crystal & method & remark & result \\
\hline
a-Si20.7Al10Zr5O59.8N4.5 & r2SCAN meta-GGA & a learned potential made the glass & static relative permittivity ε_r 6.86 \\
a-S-As-Ge (27 at.% As and 18 at.% Ge, balance S) & r2SCAN+D3 & a learned potential made the glass & ΔE_f -0.158 eV atom⁻¹ \\
Fe-B-Nb amorphous alloy (13 at.% B and 10 at.% Nb, balance Fe) & r2SCAN meta-GGA & a learned potential made the glass & ρ 7.630 g/cm3; average atomic coordination 12.2; average bond length d_avg 2.557 Å; energy of formation 0.0677 eV atom⁻¹ \\
Co-B-Nb amorphous alloy (15 at.% B and 14 at.% Nb, balance Co) & r2SCAN meta-GGA & a learned potential made the glass & ρ 8.538 g/cm3; average atomic coordination 12.1; average bond length d_avg 2.493 Å; energy of formation 0.00737 eV atom⁻¹ \\
a-Te-Si (34 at.% Si, balance Te) & r2SCAN with HSE06's shift & a learned potential made the glass & n(1550 nm) 2.931 \\
amorphous In71Si22Ga7 oxide & r2SCAN meta-GGA & a learned potential made the glass & static relative permittivity ε_r 12.3 \\
amorphous hafnium zirconium lanthanum tellurium oxide (Hf0.27Zr0.27La0.22Te0.24O1.89) & r2SCAN+rVV10 & a learned potential made the glass & ρ 6.437 g/cm3; Young's modulus E 82.4 GPa; average number of nearest neighbors per cation 5.86; average bond length d_avg 2.188 Å; energy of formation -3.08 eV atom⁻¹ \\
amorphous titanium hafnium aluminum oxide (Ti0.47Hf0.3Al0.23O1.885) & r2SCAN+rVV10 & a learned potential made the glass & ρ 5.618 g/cm3; Young's modulus E 144 GPa; average number of nearest neighbors per cation 5.71; average bond length d_avg 1.978 Å; energy of formation -3.41 eV atom⁻¹ \\
amorphous tantalum titanium oxide (Ta0.71Ti0.29O2.355) & r2SCAN+rVV10 & a learned potential made the glass & ρ 6.706 g/cm3; Young's modulus E 94.6 GPa; average number of nearest neighbors per cation 5.57; average bond length d_avg 1.952 Å; energy of formation -3.08 eV atom⁻¹ \\
a-Se-S-Ge-P (31 at.% S, 8 at.% Ge and 7 at.% P, balance Se) & r2SCAN meta-GGA & a learned potential made the glass & static relative permittivity ε_r 7.47 \\
amorphous tin aluminum silicon oxide (Sn0.53Al0.24Si0.23O1.88) & r2SCAN meta-GGA & a learned potential made the glass & static relative permittivity ε_r 10.1 \\
amorphous In17S53Se30 & r2SCAN+rVV10 & a learned potential made the glass & ρ 3.707 g/cm3; Young's modulus E 22.2 GPa; average atomic coordination 2.76; average bond length d_avg 2.436 Å; energy of formation -0.165 eV atom⁻¹ \\
a-As-Te-Se (34.1 at.% Te and 27.9 at.% Se, balance As) & HSE06 hybrid DFT & a learned potential made the glass & theoretical band gap excluding tail states 1.63 eV \\
amorphous indium tin gallium zinc oxide (In0.4Sn0.24Ga0.23Zn0.13O1.555) & r2SCAN+rVV10 & a learned potential made the glass & ρ 6.362 g/cm3; Young's modulus E 115 GPa; average number of nearest neighbors per cation 5.26; average bond length d_avg 2.061 Å; energy of formation -1.80 eV atom⁻¹ \\
amorphous Hf75Al25 oxynitride with 10% N & r2SCAN+rVV10 & a learned potential made the glass & ρ 8.359 g/cm3; Young's modulus E 161 GPa; average number of nearest neighbors per cation 5.90; average bond length d_avg 2.056 Å; energy of formation -3.39 eV atom⁻¹ \\
a-La-Si-O (cation ratio La:Si = 80:20) & r2SCAN+rVV10 & a learned potential made the glass & ρ 5.773 g/cm3; Young's modulus E 77.6 GPa; average number of nearest neighbors per cation 6.24; average bond length d_avg 2.370 Å; energy of formation -3.60 eV atom⁻¹ \\